Calculated properties

| Compound | Space group | System | observed | Functional | Remark | Work function φ [eV] |
|---|---|---|---|---|---|---|
| (010)-oriented FeNiB surface | Ima2 | 10.0 Å thin film | - | vdW-DF-cx | - | 3.72 |
| LaCuAl3 | I4mm | (100) surface, 6.5 Å film | - | PBEsol | - | 3.84 |
| (110)-oriented RhAl3 surface | P4/mmm | 4.0 Å thin film | - | PBEsol | - | 4.51 |
| In5GaSe6 | - | neutral Ga-on-Se antisite (site 5 of 6) in a sheet, 36-atom cell | - | LDA | doubtful | 5.12 |
| (100)-oriented CoPd surface | Pmmn | 7.9 Å thin film | - | r2SCAN | - | 4.41 |
| HfGe2 | Cmcm | (001) surface, 9.4 Å film | - | PBEsol | - | 4.26 |
| Sr | - | (10-10) film, about 11 Å thick, with Pb for the outermost Sr | - | WC | - | 2.58 |
| Co2GaAs | - | (001)-cut slab, roughly 9 angstroms thick, using the ordered phase's crystallographic axes | - | PBEsol | doubtful | 4.59 |
| (110)-oriented L10 NiFe surface | P4/mmm | 7.1 Å thin film | - | PBE | - | 4.57 |
| (100)-oriented Ti3Cr2N5 surface | C2/m | 4.2 Å thin film | - | PBEsol | - | 4.67 |
| (100)-oriented marcasite-type RuTe2 surface | Pnnm | 8.0 Å thin film | - | rev-vdW-DF2 | - | 4.12 |
| (111)-oriented bcc Mo surface | - | 10.0 Å thin film | work function = 4.36 eV (bcc, single crystal, (111) face) | LDA | - | 3.72 |
| (001)-oriented ReTe2 surface | Pa-3 | 13.1 Å thin film | - | PBEsol | - | 4.63 |
| (110)-oriented TaWMo surface | Fmm2 | 3.9 Å thin film | - | RPBE | - | 3.69 |
| (110)-oriented Ag surface | Fm-3m | 7.1 Å thin film | work function = 4.5 eV (single crystal, (110) face) | revPBE | - | 3.96 |
| (110)-oriented rock-salt LaSe surface | - | 6.3 Å thin film | - | LDA | - | 2.78 |
| (11-20)-oriented WC-type NbN surface | P-6m2 | 4.4 Å thin film | NbN (phase not stated): work function = 3.92 eV | PBE | - | 3.84 |
| B2CTe | R3m | free-standing 2D crystal, 1 ML | - | LDA | doubtful | 3.08 |
| AuCuSn2 | - | (10-10)-cut slab, thickness ≈ 8 Å | - | PW91 | - | 4.26 |
| (0001)-oriented Nb3S4 surface | P63/m | 6.7 Å thin film | - | PBEsol | - | 4.43 |
| YInN2 | P4/mmm | (110) surface, 9.5 Å film | - | PBEsol | - | 3.71 |
| NiAl | - | (110)-cut slab, thickness ≈ 14 Å | - | PBEsol | - | 4.84 |
| SnSi2CGe2 | Imm2 | (010) surface, 7.7 Å film | - | PBE | - | 4.90 |
| (10-10)-oriented Li5Mg surface | P-62m | 18.3 Å thin film | - | PBE | - | 2.92 |
| WMoSi4 | Pmmn | (010) surface, 15.7 Å film | - | PBE | - | 4.49 |
| FeSi | - | (001)-cut slab, thickness ~9 Å, Ru replacing the outermost Fe atoms | - | PBEsol | - | 4.54 |
| BaSr | Cmmm | (010) surface, 6.7 Å film | - | revPBE+D3(BJ) | - | 2.40 |
| Si3GeC2 | Cc | (010) surface, 5.0 Å film | - | PBE | - | 5.05 |
| MgFeF4 | - | (100)-cut slab, t_film ≈ 10 Å, surface ∥ parent {110}_tet, Cl replacing the outermost F | - | revPBE | - | 5.75 |
| (001)-oriented MnP-type NiGe surface | - | 8.6 Å thin film | - | PBE | - | 4.46 |
| (110)-oriented InZrCN surface | P4/mmm | 7.0 Å thin film | - | PBE | - | 3.66 |
| (010)-oriented C54 TiGe2 surface | Fddd | 10.7 Å thin film | - | PBE | - | 4.54 |